DFT results

free pair of neutral boron and bromine atoms, lowest-lying state found, central collision (b = 0), energy in the centre-of-mass frame by scalar-relativistic ωB97M-V (remark: not checked against measurements) → distance of closest approach (at 1000 eV) 0.3589 Å, distance of closest approach (at 3000 eV) 0.2143 Å
aqueous cleavage of the Si-C bond of SiF-CH2 at a corner of the cage Si4(CH2)6, whose other corners bear H (a cluster model of SiC) by water, model with 3 extra explicit waters, reacting associatively in pure water by PBE0-D3(BJ)/SMD//B3LYP-D4 (remark: this method missed its lab check; in ωB97M-V/SMD it lies below a neighboring minimum, so is no barrier from that side) → Gibbs energy of the second transition state relative to the separated reactants (2 H transfers, 25 °C) 144.0 kJ/mol
hexagonal lanthanum sesquioxide [P-3m1], defect pair of Si at the La position and an interstitial H atom, global-minimum configuration found for each charge state by r2SCAN (remark: not checked against measurements) → lowest principal value of the elastic dipole (positive if it expands the crystal) (charge 0) -9.1 eV, middle principal value of the elastic dipole (positive if it expands the crystal) (charge 0) -6.7 eV, highest principal value of the elastic dipole (positive if it expands the crystal) (charge 0) 3.0 eV
amorphous In-Ga-Zn oxide (In:Ga:Zn = 3:2:1), O atom (bonded to 1 In and 2 Ga; 2.70 Å from the defect) at an O vacancy holding one H (charge +1; as H on metal; the missing O was bonded to 2 In and 2 Ga; nearest metals In at 2.0 Å, Ga at 2.3 Å, In at 2.3 Å, Ga at 2.4 Å and In at 2.9 Å) by LAK on r2SCAN geometries (remark: such values missed their lab check; a learned potential made the glass; the sign means little, as η is near 1) → quadrupole coupling C_Q of ¹⁷O -4.52 MHz
titanium(III) nitride [Fm-3m], glide on (110) with slip vector 1/2[1-10] by r2SCAN → slip vector length 2.993 Å
removal of the CH3C(O)CHC(CH2)O ligand from adsorbed Ru(CH3C(O)CHC(CH2)O) on Ru(10-15) to form Ru* + CH3C(O)CHC(CH2)O* by r2SCAN+rVV10//rev-vdW-DF2 (remark: the same calculation in rev-vdW-DF2 missed its lab check; no saddle, and the path may rise further) → energy of the proposed path's top above the adsorbed reactant 1.11 eV
amorphous Si2N2O terminated with 1.7 NH2, 3.4 OH and 3.4 NH groups per nm², etch step (*NH)2(*O)Si(OH) + HF(g) → (*NH)(*O)SiF(OH) + *NH2 (HF breaking the Si-N back bond, with a neighbouring group of the surface as the proton's relay), Si site, starting coordination 2 O (1.62, 1.66 Å) + 2 N (1.70, 1.73 Å), rupture of the 1.70 Å bond, lateral cell area 1.18 nm² by r2SCAN+rVV10 (remark: one patch of a glass that a learned potential made; one site of one small amorphous model; the surface is metastable, as it has a lower form) → zero-point correction to the activation barrier (from the adsorbed state) -0.03 eV, zero-point correction to the transition-state energy (relative to the separated reactants) 0.04 eV, zero-point correction to the adsorption energy before reaction 0.07 eV
2D heterojunction of monolayer GaS and polar α-In2Se3-structured monolayer Ga2S3, commensurate 1×1/1×1 heterobilayer, strain applied to the polar layer, whose dipole points at GaS on its 4-fold coordinated face by HSE06 on r2SCAN+rVV10 geometries (remark: not checked against measurements) → valence band maximum relative to the vacuum above (at 0.31 of the way from Γ to M) -5.809 eV, share of the valence band maximum on layer 1 from the bottom 100 %, share of the valence band maximum on layer 2 from the bottom 0.00 %, conduction band minimum relative to the vacuum above (at M) -3.582 eV, share of the conduction band minimum on layer 1 from the bottom 8 %, share of the conduction band minimum on layer 2 from the bottom 92 %
polar orthorhombic (Pca21) HfO2 with Ba on 3.12% of the cation sites and compensating vacancies on 1.56% of the O sites, (111) layer under equibiaxial strain of 0%, one Hf31BaO63 special quasi-random cell, domain-wall-free switching through Pbcm with oxygen displaced across the cation layers by PBEsol (remark: not checked against measurements) → switching barrier 157.9 meV per formula unit, energy of the reversed state relative to the start, with the dopants left in place -0.1 meV per formula unit, spontaneous polarization (half the charge switched along c) 64.9 μC/cm²
Si(NH2)4 + H3PO4 → NH3 + Si(NH2)3(OP(O)(OH)2) in aqueous solution, un-ionized molecules at 1 M in pure water, without explicit solvation by PBE0-D3(BJ)/SMD//B3LYP-D4 (remark: checked against only a few measurements) → Gibbs energy of reaction at 25 °C -88.6 kJ/mol
monoclinic hafnium(IV) oxide [P21/c], defect pair of an interstitial N atom and an interstitial N atom, charge -1, Ci symmetry, atom: the other of the defect's two N, with 1 N and 3 Hf as neighbours by r2SCAN → on-site force constant (stiffest axis, with all other atoms held) 110.0 eV/Å², on-site force constant (middle axis, with all other atoms held) 16.4 eV/Å², on-site force constant (softest axis, with all other atoms held) 7.80 eV/Å²
amorphous InGaZnO4 of low density (5.24 g/cm³), Zn atom (bonded to 4 O; 3.53 Å from the defect) at an O vacancy holding two H (charge 0; as two H on metals; the missing O was bonded to 2 In and 2 Zn; nearest metals In at 1.9 Å, In at 2.2 Å, Zn at 2.3 Å, Zn at 2.3 Å and Ga at 3.4 Å) by LAK on r2SCAN geometries (remark: such values missed their lab check; a learned potential made the glass) → quadrupole coupling C_Q of ⁶⁷Zn -38.1 MHz